Calculated properties

Within DFT (r2SCAN), substitutional Si on the Al site neighboring H at an interstitial site in alpha-alumina (charge 0, C1 symmetry, local vibrational mode: the 3rd highest of 3, a bend or wag of H across its bond to Si) (remark: the structure may be metastable in r2SCAN) is found to have a harmonic frequency shift on replacing the defect's hydrogen with deuterium of -269.2 cm⁻¹, a ratio of harmonic wavenumbers before and after replacing the H atom in the defect with deuterium of 1.297 and a harmonic vibrational frequency shift on substituting ³⁰Si for the defect's ²⁸Si of -0.9 cm⁻¹.
the hydroxylated bixbyite In₂O₃(111) surface bearing 3.4 bridging OH/nm², after 3.4 OH/nm² were substituted by Cl (1.78 nm² cell) was studied in r2SCAN+rVV10 (remark: from a provisional projection), where its mean ICOHP of the intact In–O back bonds before modification, for surface In bonded to 1 Cl of the added atoms equals -3.45 eV and its mean ICOHP of the intact In–O back bonds after modification, for surface In bonded to 1 added Cl equals -3.51 eV.
Within HSE06 on r2SCAN geometries, an O atom (bonded to 2 In and 1 Zn; to 2 In and 2 Zn without the defect; 3.69 Å from the defect) at an O vacancy holding one H (charge -1; as H on metal; the missing O was bonded to 2 In and 1 Zn; nearest metals Zn at 1.4 Å, Ga at 1.5 Å, In at 2.4 Å, Zn at 2.9 Å and Zn at 3.5 Å) in a-InGaZnO₄ model prepared by cooling at 3 K/ps (remark: such values missed their lab check; a learned potential made the glass; metals trap two of the electrons, and in HSE06 such forms are almost never as stable as charge +1; the sign means little, as η is near 1) is found to have a C_Q (e²qQ/h) of ¹⁷O of -3.31 MHz.
a free-standing (111) slab of monoclinic (P21/c) ZrO₂ with 5 cation layers (with 3 H2O taken up on each face per 49 Å² cell) was studied in LDA on r2SCAN+rVV10 geometries (remark: not checked against measurements), where its energy with respect to the bulk monoclinic (P21/c) phase and isolated H₂O at 0 K equals -60.3 meV per cation.
Within r2SCAN on HSE06 geometries, substitutional F on the C site neighboring O at an interstitial site in 4H-silicon carbide (4H polytype, charge 0, spin 1/2, on the quasi-cubic site of C, about Cs symmetry, nucleus: Si with 4 C at 1.88 to 1.92 Å, 2.85 Å from the atom with the most spin, mean of 2 alike) (remark: probably depends on the cell's size) is found to have a Voronoi atomic spin population ρ of 0.047 electrons.
the reactant-side complex (gas-phase ligand exchange, SnCl₄ + AlI₃ → SnCl₃I + AlClI₂) (singlet) was studied in ωB97M-V//ωB97X-D3(BJ) (remark: not checked against measurements), where its relative enthalpy at 298 K (vs. separated reactants) equals -27.1 kJ mol⁻¹.
A surface N atom (bonded to 2 Si, and to Hf of the adsorbate; 1.5 Å below the adsorbate-free surface's top heavy atom) beside the adsorbed product of the step Hf-N-H* + BCl3 → Hf-N-BCl2* + HCl (earlier: HfCl4 binds at N-H and loses Cl as HCl, then NH3 replaces the grafted group's Cl with NH2, releasing HCl (three times)) on β-Si₃N₄ (0001) facet functionalized with NH₂ at 6.0/nm² and NH at 6.0/nm² (coverage 0.67 per nm²) was studied in r2SCAN ΔSCF on r2SCAN+rVV10 geometries (remark: its lab check passed, but had no case like this; the product may have lower forms), where its BE(N 1s) relative to E_vac of the surface prior to adsorption (single-line experimental calibration) equals 399.49 eV, its N 1s binding energy shift relative to the substrate peak equals -0.93 eV, its ΔBE_initial(N 1s) vs. substrate peak equals -0.84 eV and its screening component of the substrate-referenced nitrogen 1s binding-energy shift equals -0.09 eV.
gaseous Rh(CO)2 (name: dicarbonylrhodium) was studied in B2GP-PLYP-D3(BJ)//ωB97X-D3(BJ) (remark: not checked against measurements), where its IE_v equals 8.44 eV, its E(neutral) − E(anion) with both at the neutral equilibrium geometry equals 1.91 eV, its electron affinity E(optimized neutral) − E(optimized anion) equals 2.53 eV and its first VDE of the corresponding monoanion equals 2.84 eV.
Rh(cyclo[C(CHCH₃)CHCHCHCH])(chd)* → Rh(chd)* + cyclo[C(CHCH₃)CHCHCHCH]* on Rh(211) (chd: 1,3-cyclohexadiene) was studied in harmonic transition-state theory on RPBE//rev-vdW-DF2, where its 200 °C forward rate constant, log10(k/s⁻¹) equals 8.8, its 300 °C forward rate constant, log10(k/s⁻¹) equals 9.4, its 400 °C forward rate constant, log10(k/s⁻¹) equals 9.9 and its log10(k_rev/s⁻¹) at 300 °C, per site at unit coverages equals 2.7.
Within hybrid DFT (HSE06), interstitial H near the interface of SiO₂ with GaN of either polarity (3.6 Å into the amorphous SiO2 from interface 2, the N face, (000-1), of GaN against SiO2, bonded to 1 O at charge +1, bonded to 1 Ga at charge -1) (remark: one site in one model; includes a wider rearrangement of the stack; this method missed its lab check) is found to have a defect transition level (+1/-1) above E_V of GaN of 3.15 eV, a conduction band minimum of GaN minus the (+1/-1) charge transition level of 0.06 eV, an E(+1/-1) − E_V, with E_V of amorphous SiO₂ of 4.18 eV and a thermodynamic transition level (+1/-1), energy below the conduction band minimum of amorphous SiO₂ of 3.29 eV.
Within ωB97M-V/C-PCM//B3LYP-D4, the aqueous oxidation of the Si-H bond of Si(OSiH3)3-H (a cluster model of silicon's native oxide) by HOCl (3 further explicit waters, etchant at 1 mol/L, multistep oxidation) (remark: this method missed its lab check) is found to have a Gibbs energy change ΔG for forming the prereaction complex from the separated reactants at 25 °C of 35.1 kJ mol⁻¹, a relative Gibbs energy of the intermediate adduct (25 °C, separated reactants taken as zero) of 84.7 kJ mol⁻¹, a Gibbs energy of the second transition state relative to the separated reactants (H-O forms, Si-H breaks and O-Cl breaks, 25 °C) of 133.4 kJ/mol and a free energy of the product complex with respect to the isolated reactants at 25 °C of -350.8 kJ mol⁻¹.
Within DFT (r2SCAN), the B1/fcc heterointerface with TiN(001) ∥ Cu(111) (listed from the bottom up, matched at 3:5 surface cells, strained by up to 1.7%, each crystal's close-packed rows turned from the last one's by 14°) (remark: this method missed its lab check; an idealized interface) is found to have a work of adhesion of Cu on TiN of 1.32 J m⁻².
P on Ga's site in beta-Ga2O3 (C2/m) (tetrahedral Ga site, charge +2, no free-carrier scattering, averaged over directions) was studied in r2SCAN + T-matrix and Boltzmann transport (remark: this method missed its lab check on dopants that give free carriers; the defect's scattering is probably a little low), where its defect density required to reduce the lattice thermal conductivity by 10% at 300 K equals 5.2e+19 cm^-3 and its defect density required to reduce the lattice thermal conductivity by 50% at 300 K equals 9.2e+20 cm^-3.
the gas-phase reaction Hf(MeCp)(OtBu)3 → Hf(MeCp)(OtBu)2 + OtBu was studied in r2SCAN-D4//PBE0-D3(BJ) (remark: not checked against measurements), where its bond dissociation enthalpy (BDE) at 298 K equals 456.3 kJ mol⁻¹.
cyclo[C(CHCH₃)CHCHCHCH]* + O* → cyclo[C(CHCH₂)CHCHCHCH]* + OH* on Ru(10-11) was studied in harmonic transition-state theory on rev-vdW-DF2 (remark: this method missed its lab check on barriers), where its lg(k_f/s⁻¹) at 200 °C, site-normalised, unit coverages equals 1.1, its lg(k_f/s⁻¹) at 300 °C, site-normalised, unit coverages equals 3.1, its lg(k_f/s⁻¹) at 400 °C, site-normalised, unit coverages equals 4.6 and its log10(k_rev/s⁻¹) at 300 °C, per site at unit coverages equals 4.3.
GaEt3 adsorbed on Ir(111), with a quarter layer of O in fcc hollows (2×2) (coverage 0.98 per nm², reacted: split into GaC2H5 (on Ir and O), C2H5 (on O) and C2H5 (on Ir), 2 Ga-C bonds opened) was studied in vdW-DF2 (remark: not checked against measurements; other products may be lower), where its reactive chemisorption energy, gas-phase reference (negative = exothermic) equals -2.64 eV.
Within DFT (r2SCAN), diffusion of C-site B via C vacancies in C (carbon) (No. 227) (path: the lowest for long-range travel, charge -1) (remark: this method missed its lab check) is found to have a lowest eigenvalue of the saddle-point elastic dipole tensor relative to the orientation-averaged ground state (positive for lattice expansion) of -26.8 eV, a middle eigenvalue of ΔP = P_saddle − ⟨P_ground state⟩, with ⟨ ⟩ the average over orientations (positive for lattice expansion) of 8.9 eV and a maximum eigenvalue of the elastic dipole difference P_saddle − ⟨P_gs⟩, with ⟨ ⟩ the average over orientations (positive = expansive) of 14.5 eV.
Within scalar-relativistic Hartree-Fock, an isolated pair of neutral Ti and Y atoms (lowest electronic state found, spin-unrestricted) (remark: unlike r2SCAN's) is found to have a N↑ − N↓ at 0.25 Å separation of 3, a N↑ − N↓ at 0.3 Å separation of 5, a N↑ − N↓ at 0.5 Å separation of 3, a N↑ − N↓ at 1.2 Å separation of 5, a N↑ − N↓ at 1.3 Å separation of 5 and a N↑ − N↓ at 1.4 Å separation of 5.
the gas-phase dissociation AsH2(vinyl) → AsH2 + C2H3 was studied in B2GP-PLYP-D3(BJ)//ωB97X-D3(BJ) (remark: not checked against measurements), where its bond dissociation energy at 0 K equals 3.02 eV.
Within rev-vdW-DF2, C2H2 adsorbed on N-terminated ε-TaN(10-11) is found to have a ΔZPVE on adsorption of 0.08 eV, a net atoms-in-molecules (AIM) charge of the adsorbate of -1.24 e, a ΔΦ_ads at an area of 1.12 nm² per adsorbate of -0.05 eV and a maximum harmonic vibrational wavenumber of the adsorbate of 3055 cm⁻¹.
Within DFT (r2SCAN), Al-substituting Mn at the [001] symmetric tilt Σ5 (310) grain boundary in CsCl-type NiAl (one solute atom per 0.78 nm²) (remark: not checked against measurements; the host has moments that may be an artifact) is found to have a Rice-Wang change in cleavage work per impurity atom (negative when embrittling), impurity left in place on cleavage of 0.02 eV, a change in the Griffith work of interfacial separation due to the solute (solute left at the site where cleavage finds it) of 0.00 J m⁻² and a segregation energy at the free surface without solute redistribution after cleavage, zero at a substitutional site in bulk NiAl (negative = segregates) of -0.12 eV.
Within r2SCAN-D4/SMD//B3LYP-D4, H₂O + Ti(OH)₃(OTi(OH)₃) → 2 Ti(OH)₄ (aqueous) (undissociated molecules at 1 mol/L in pure water, no explicit solvent) (remark: checked against only a few measurements) is found to have a Gibbs free energy of reaction at 25 °C of 14.1 kJ mol⁻¹.
Within DFT (LDA), monoclinic (P21/c) ZrO2 with Sn on 6.25% of the cation sites and uncompensated vacancies on 3.12% of the O sites (stress-free, one quasi-random Zr30Sn2O62 cell) (remark: not checked against measurements) is found to have a ΔE relative to the polar Pca2_1 phase of -21.8 meV per formula unit.
The etch step HCl(g) → Cl (on 1 Ga) + H (on 1 As) (HCl splitting its H-Cl bond, starting over Ga and As) on (110) face of In₀.₅Ga₀.₅As with no preadsorbed species (1.46 nm² cell) was studied in RPBE//r2SCAN+rVV10 (remark: not checked against measurements; the alloy is an ordered stand-in), where its E_ads = E(surface + reactant) − E(surface) − E(reactant) equals -0.02 eV, its energy of reaction (infinitely separated reactants to product) equals -0.56 eV and its energy of the same dissociation (from the separated reactants to its lowest product found, which may be bonded otherwise than in the equation) equals -0.75 eV.